{"compound": "Sn2BiNbO6", "space_group": "R3", "system": "2D sheet, 1L nanosheet", "method": "r2SCAN+rVV10", "cleavage energy [J/m²]": 0.3}
{"compound": "Hf3SnSe2S6", "space_group": "C2/m", "system": "2D sheet, 1L nanosheet", "method": "PBE+D3(BJ)", "cleavage energy [J/m²]": 0.4}
{"compound": "InGaSe2", "space_group": "P63mc", "system": "sheet, 3 layers", "method": "SevenNet-l3i5+D3(BJ) (machine-learned potential)", "cleavage energy [J/m²]": 0.3}
{"compound": "β-GaSe", "space_group": "P63/mmc", "system": "sheet, 2 layers", "method": "MACE-MPA-0+D3(BJ) (machine-learned potential)", "cleavage energy [J/m²]": 0.3}